DFT-PBE gives a neutral O self-interstitial in NbTaLiNaO6 [No. 146] (40-site supercell) a displacement d_max of the most displaced host atom of 0.607 Å. DFT-PBE predicts that a neutral O interstitial defect in Al3CuNiIr [No. 99] (24-site supercell) has a displacement d_max of the most displaced host atom of 0.509 Å. DFT-PBE gives the neutral O vacancy (site 1 of 2) in ScSi2TaO8 [No. 119] (36-site supercell) a displacement d_max of the most displaced host atom of 0.224 Å. DFT-PBEsol gives a neutral Cu interstitial in GeSi7 [P-43m] (32-atom cell) a displacement d_max of the most displaced host atom of 0.061 Å. DFT-PBEsol gives a neutral O self-interstitial in VTi2HfO8 [No. 10] (24-site supercell) a displacement d_max of the most displaced host atom of 0.808 Å. r²SCAN+rVV10 gives a neutral Te self-interstitial in GeBi3SbTe7 [No. 156] (36-site supercell) a displacement d_max of the most displaced host atom of 1.083 Å. PBE+D3(BJ) gives a neutral Se self-interstitial in MoWSSe3 [No. 8] (24-site supercell) a displacement d_max of the most displaced host atom of 1.020 Å. DFT-PBE gives the neutral Si vacancy (site 1 of 4) in GeSi4C4Sn [No. 156] (30-site supercell) a displacement d_max of the most displaced host atom of 0.363 Å.